DFT results

formula  space group  functional  result
K1 Te2 Y1  R-3m  r2SCAN+rVV10  decomposition energy (negative if stable) -161 meV per atom
Mg3Pt  I4/mcm  r2SCAN  ρ<sub>calc</sub> 6.21 g/cm^3; cohesive energy per atom 3.21 eV per atom; density of states at the Fermi level 0.314 per eV per atom
K3Na2LiSb2  P63/mmc  r2SCAN+rVV10  magnetic moment per atom 0.00 Bohr magnetons per atom
germane  I-43m  r2SCAN+rVV10  volume per atom 14.2 Å³/atom